PET-OMat-S (machine-learned potential) predicts that CaSc4Zn5 in P4/mmm, #123 (remark: without LO-TO splitting) has a highest zone-center phonon of 206 cm⁻¹. PET-OMAD-S (machine-learned potential) predicts that the Al_Zn defect (site 2 of 4) in Hg2Zn2S3Te in Pm, #6 (1 in 8) has a substitution energy of -0.4 eV. DFT (LDA) gives the Y_Ni^0 defect in YNi2GeP in I4mm, #107 (25-atom cell) a density of states within about 0.4 eV of the Fermi level of 0.407 states/eV per atom. DFT (LDA) gives a (100) slab of CdHgOSe in Pca21, #29 (6.7 Å film) an electron affinity of 5.1 eV. DFT-r2SCAN gives the (11-20) surface of MgMoN2 in P63/mmc (4.3 Å film) an ionization energy of 3.9 eV. TPSSh gives In4Ga2As5Sb in P2 (remark: doubtful: the run may have ended in a false, metastable or unconverged electronic or spin state) a calculated gap between filled and empty levels of 0.091 eV. PET-OMat-S (machine-learned potential) gives Ta7NbC4 in Pm, #6 a shear modulus (Hill average) of 112.7 GPa, a Young's modulus (Hill average) of 292.9 GPa, a highest zone-centre vibration of the computed cell of 648.6 cm⁻¹, an energy of mixing from Nb2C and Ta2C in the Pnma structure of 2.617 meV/atom, a Poisson's ratio (Hill average) of 0.299 and a longitudinal speed of sound in a polycrystal of 5.312 km/s. optB88-vdW gives a neutral Ru vacancy (8-fold site) in Sc4Ru3Ga in R-3m (32-atom cell) a density of states within about 0.4 eV of the Fermi level of 0.532 states/eV per atom. DFT-r2SCAN gives a (010) slab of CdZn3S4 in Cm, #8 (5.8 Å film) an ionization energy of 6.4 eV. SCAN0 predicts that the V_O^0 defect (site 1 of 3) in iron(II) pyrophosphate (Fe2P2O7) in C2/m, #12 (33-atom cell) has a calculated gap between filled and empty levels of 4.897 eV, a net spin moment of the cell of 24 μB and a largest spin moment on one atom of 3.754 μB. DFT-r2SCAN gives the Al_In defect in Ag7In in Fm-3m, #225 (1 in 4) a substitution energy of 0.1 eV. r2SCAN+SOC predicts that La4SbTe7 in P-4m2 (remark: doubtful) has a density of states within about 0.4 eV of the Fermi level of 0.180 states/eV per atom. DFT-PBEsol gives the V_Se^0 defect (4-fold site) in Ta2MnSe4 in P-1, #2 (28-atom cell) a density of states within about 0.4 eV of the Fermi level of 0.422 states/eV per atom, a spin polarisation near the Fermi level of -3.04 %, a net spin moment of the cell of 0.116 μB and a largest spin moment on one atom of 3.950 μB. HSE03 gives the (0001) surface of CaMg3Cu3 in P63/m (10.6 Å film) a work function of 3.4 eV. DFT (LDA) predicts that a (11-20) slab of Mo2AlC in R3m, #160 (4.5 Å film) has a calculated band gap of 0.0 eV. r2SCAN+rVV10 predicts that an atomically thin sheet of MnPtSe4 in C2/m, #12 (1 layer) (remark: not the ground state) has a formation energy of -0.5 eV per atom. DFT-HSE06 gives the (001) surface of Sc3SeS2 in Immm (16.7 Å film) a density of states within about 0.2 eV of the Fermi level of 0.499 states/eV per atom. DFT-r2SCAN gives the Al_In defect in Sr2Au4InSn3 in P-4m2, #115 (1 in 4) a density of states within about 0.4 eV of the Fermi level of 0.375 states/eV per atom. DFT-PBEsol gives a (100) slab of KFeAgF6 in C2, #5 (11.8 Å film) (remark: doubtful: the cells may be in different spin or electronic states, so their differences needn't come from the stated change) an ionization energy of 7.0 eV. DFT (LDA) gives As substituting for Ge in SnCoGe in F-43m (1 in 8) a density of states within about 0.4 eV of the Fermi level of 0.541 states/eV per atom. HSE03 gives a (001) slab of ScHfAg in Pnma, #62 (6.0 Å film) a calculated band gap of 0.0 eV. DFT-PBEsol predicts that Rb2CaSn2Se4 in C2/m has a formation energy of -1.1 eV per atom. WC gives Co substituting for Pd in PdCuAl2 in Fm-3m (1 in 8) (remark: doubtful: it includes the strain energy of another functional's geometry) a substitution energy of 0.6 eV. DFT-PBEsol gives ScIn2Te4 in Imma, #74 a formation energy of -0.6 eV per atom. PET-OMat-S (machine-learned potential) gives V2IrCo2 in P4/mbm, #127 a shear modulus (Hill average) of 88.88 GPa, a Young's modulus (Hill average) of 236.7 GPa, an elastic constant C11 of 349.6 GPa, an elastic constant C12 of 207.8 GPa, an elastic constant C13 of 165.3 GPa and an elastic constant C33 of 336.2 GPa. DFT-HSE06 predicts that Ta8Pt in I4/mmm, #139 (remark: doubtful: it includes the strain energy of another functional's geometry) has a formation energy of -0.2 eV per atom. DFT-r2SCAN predicts that a (110) slab of Rh8Pt in I4/mmm, #139 (11.4 Å film) has a surface energy of 2.7 J/m². MS-PBEl predicts that a (100) slab of TaWMo4 in Cmmm, #65 (4.5 Å film) has a calculated band gap of 0.0 eV. DFT-r2SCAN gives the (11-20) surface of Ga4AlAs3Sb2 in R3m (8.3 Å film) an ionization energy of 5.1 eV. DFT (LDA) predicts that the V_C^0 defect in Ga3SiCN3 in Pm, #6 (32-atom cell, from the pure elements) (remark: doubtful: it includes the strain energy of another functional's geometry) has a formation energy of 4.5 eV. r2SCAN+SOC predicts that the Mg_Ag defect (site 1 of 2) in 4H-elemental silver (1 in 48) has a density of states within about 0.4 eV of the Fermi level of 0.254 states/eV per atom. PET-OMat-S (machine-learned potential) predicts that CaCrMoO6 in Cm, #8 has a bulk modulus of 37 GPa.